DFT results

Within r²SCAN, hexagonal Au1 Ga1 Mg1 [P-62m] is found to have a net magnetic moment of 0.00 μB per atom.
Within r²SCAN, orthorhombic Mn2 Ni1 [Pnma] is found to have a net magnetic moment of 0.00 μB per atom.
hexagonal As1 Na1 Sr1 [P-62m] was studied in r²SCAN+rVV10, where its net magnetic moment equals 0.00 μB per atom.
Within r²SCAN, cubic Be1 Cu7 [Fm-3m] is found to have a net magnetic moment of 0.00 μB per atom.